LAK on r2SCAN geometries run on a-InGaZnO4 (low density, 5.53 g/cc), In atom (bonded to 6 O; 3.75 Å from the defect) at interstitial H (charge -1; as H on metal; nearest metals Zn at 1.7 Å, In at 1.9 Å, Zn at 3.0 Å, Ga at 3.3 Å and Ga at 3.5 Å) (remark: such values missed their lab check, which had only other elements; a learned potential made the glass; usually not the lowest form at this charge) finished: ¹¹⁵In quadrupolar coupling constant C_Q = 181 MHz
HSE06 on r2SCAN geometries run on amorphous In2O3, In atom (bonded to 5 O; 3.94 Å from the defect) at interstitial H (charge -1; as a hydroxyl; nearest metals In at 2.6 Å, In at 2.7 Å, In at 2.7 Å, In at 3.2 Å and In at 3.2 Å) (remark: such values missed their lab check, which had only other elements; a learned potential made the glass; it may ionize in a larger cell; metals trap two of the electrons, and in HSE06 such forms are almost never as stable as charge +1; includes a lasting rearrangement of the glass) finished: ¹¹⁵In quadrupolar coupling constant C_Q = 294 MHz
HSE06 on r2SCAN geometries run on amorphous In-Ga-Zn-O (In:Ga:Zn = 3:1:2), In atom (bonded to 5 O; to 6 O without the defect; 2.51 Å from the defect) at an O vacancy (charge +2; the missing O was bonded to 2 In and 2 Zn; nearest metals Zn at 2.1 Å, In at 2.4 Å, In at 2.5 Å, Zn at 2.5 Å and In at 3.2 Å) (remark: such values missed their lab check, which had only other elements; a learned potential made the glass; the sign means little, as η is near 1) finished: ¹¹⁵In quadrupolar coupling constant C_Q = -254 MHz